DFT results

compound  case  method  remark  net number of Mo atoms deposited per unit area per cycle at 300 °C [atoms/nm²]
Mo deposition on an Mo(321) substrate by thermal ALD with sequential exposures to MoO2I2 and then Al(CH3)3  doses: 10 Pa for 2 s then 100 Pa for 10 s, with 5 s purges  a mean-field microkinetic model on optB88-vdW//rev-vdW-DF2 (worse than guessing on published processes)  this model missed its lab check; every site acts as a step edge in the model; saturation is unsure, as dense layers rebuild the surface; no growth of Mo, with solid Al2O3 favoured; that may be false, as this functional puts deposition too far uphill; the precursor alone deposits more if its residues can form a compound  0.00